{"formula": "ZnSnO3", "sg": "R32", "xc": "PBEsol", "conduction-band effective mass [mₑ]": 0.18}
{"formula": "BiCuSe₂", "sg": "No. 160", "xc": "PET-OMat-S (machine-learned potential)", "ΔEf [eV atom⁻¹]": -0.12, "experiment": "BiCuSe2 (phase not stated): formation enthalpy -0.2744 eV/atom (298 K, EMF)"}
{"formula": "CaCuOS", "sg": "No. 47", "case": "under an applied pressure of 20 GPa", "xc": "PBE", "density of states within about 0.2 eV of the Fermi energy [states/eV per atom]": 0.260, "average Fermi velocity [10⁵ m/s]": 5.965}
{"formula": "Al₄BN₆Y", "sg": "No. 156", "xc": "SevenNet-0 (machine-learned potential)", "mean atomic volume [Å³ per atom]": 11.0}